Na_In in free-standing monolayer InSe was studied in HSE06 hybrid DFT (remark: the defect holds the carrier little better than the perfect sheet does; the same atoms are lower as another defect; one charge is never the lowest in HSE06 (negative U); such values missed their lab check), where its (1+/0) defect level above the top of the valence band equals -0.19 eV, its donor ionization energy (1+/0) equals 2.46 eV and its ε(+1/0) vs. vacuum equals -6.62 eV.
Within r²SCAN+rVV10, the reaction Al(dmae)* + Hdmae(g) → Al(dmae)2* + H* (on O) (dmae = 2-dimethylaminoethoxide) at a top Al atom (originally bonded to 3 O) on clean (0001) facet of α-Al2O3 (cell area 1.37 nm²) (remark: not checked against measurements; crowded by its periodic images) is found to have a reaction energy of the ligand's uptake of -3.51 eV.
An O monovacancy in m-HfO2 (O site, CN = 3 (Hf), d_avg = 2.08 Å, M = 0 μB (q = +2), 1 μB (q = +1)) was studied in DD-r²SCAN + one-dimensional multiphonon theory with HSE06 coupling (remark: from an extrapolated curve; other routes probably dominate; such values missed their lab check badly, and real capture can be far faster), where its σn(T = 300 K) for direct multiphonon capture of an electron at a defect of charge +2 equals 5.2e-18 cm².
The reaction HCl(g) → HCl(surface, split or whole) on Si0.5Ge0.5(100)-(2×1) with one H per dimer atom, after adsorption of 1.6 HCl per nm² (cell area 1.23 nm²) was studied in r²SCAN+rVV10 (remark: this method missed its lab check on metals; a rebuilt layer, which a real surface needn't reach; one random arrangement of the alloy), where its mean ΔE_rxn from zero up to this coverage equals -0.97 eV and its ΔEr averaged over the coverage interval starting at 0.8 nm⁻² and ending at this coverage equals -0.96 eV.
Within LC-ωPBE-D3(BJ)/SMD//B3LYP-D4, the aqueous cleavage of the Si-N bond of Si(NH2)3-N(CH3)2 (a cluster model of SiCN) by acid hydrolysis with H3O⁺ (3 further explicit waters, etchant at 1 mol/L, associative path) (remark: this method missed its lab check; probably overstates the barrier, as another protonated group would leave first; ωB97M-V's Si-N barriers are far below those from measured etch rates) is found to have a ΔG‡ at 25 °C (maximum rise in G from the reactants or any prior minimum) of 39.3 kJ/mol and a log₁₀(k_TST/s⁻¹) per bond (25 °C, [etchant] = 1 M) of 5.9.
Within r²SCAN+rVV10, Ir/Ir(111), single adatom at an A-type step with alternating Ir and Co edge atoms (remark: this method missed its lab check on barriers; the adatom is metastable, as it's lower once it enters or rearranges the surface; the added element's arrangement is assumed) is found to have an upper-terrace diffusion barrier (hopping) of 0.344 eV, a migration barrier along the step bottom, by hopping of 1.455 eV, a step-descent barrier by hopping, from the upper step edge of 0.854 eV, an ESB for a descending hop (descent transition state relative to terrace transition state) of 0.135 eV, an exchange barrier for interlayer transport down the step, measured from the upper-edge site of 0.179 eV and an Ehrlich–Schwoebel barrier for exchange (step-descent saddle energy minus terrace saddle energy) of -0.541 eV.
Mo(NMe2)4 adsorbed on α-cristobalite SiO2(101) with 2.4 OSiMe3 and 2.4 OH per nm² (molecularly adsorbed at 0.61 per nm²) was studied in ωB97M-V//r²SCAN+rVV10 (remark: not checked against measurements; one of several forms of this termination), where its energy of adsorption, negative when adsorption is favorable equals -0.71 eV.
diffusion of the Ni self-interstitial along the metastable form of the coincidence interface of NiAl(110) with N-terminated wurtzite AlN(000-1) (8:11 lattice match, 12.4° rotation, strains of 3.7% and -2.7% in AlN) was studied in RPBE (remark: the same calculation in r2SCAN missed its lab check; an idealized interface; the defect's lowest form includes an antisite, and might come apart; a path might leave an antisite behind; may depend on the cell's width; the clean interface may be only metastable), where its migration barrier along [001] equals 1.98 eV, its excess migration barrier over bulk for the easiest direction equals 0.56 eV and its migration barrier in the easiest direction minus the bulk's, plus the segregation energy equals -2.74 eV.